ScPdSb(100) (F-43m) on top of Ge(100) (Fd-3m) by r2SCAN+rVV10 -> work of separation (WoS) 1.60 J/m², minimum distance across the interface d_min 2.48 Å, potential step due to the interface dipole -0.561 eV